Calculated properties

a-InGaZnO4 obtained at a quenching rate of 3 K ps⁻¹, O atom (bonded to 1 In and 2 Zn; 1.71 Å from the defect) at interstitial H (charge +1; as a hydroxyl; nearest metals Zn at 2.3 Å, Ga at 2.4 Å, Zn at 2.4 Å, In at 2.6 Å and Zn at 2.7 Å) by r2SCAN (remark: not checked against measurements; a learned potential made the glass; without the cell's charged background, about 0.2 eV higher per unit of positive charge; with the core hole its sign may differ) -> initial-state O 1s binding energy relative to the average for oxygen in the defect-free film -0.58 eV, change in the atom's initial-state O 1s binding energy on introducing the defect 0.29 eV